Within r2SCAN+rVV10, Mo(C6H6)2 adsorbed on TiN(111) with a full monolayer of O at the next-layer N lattice sites and 1/3 ML H bonded to O (0.93 nm² cell) is found to have a nearest-neighbor distance from the molecule's Mo to surface H of 2.94 Å and a q_Bader of the adsorbed molecule of 0.17 e.
Mo(C6H6)2 adsorbed on wurtzite CoO(0001) with 5.7 bridging OH per nm² (a model of cobalt's native oxide) (1.40 nm² cell) was studied in r2SCAN+rVV10, where its nearest-neighbor distance from the molecule's Mo to surface H equals 2.78 Å and its q_Bader of the adsorbed molecule equals 0.05 e.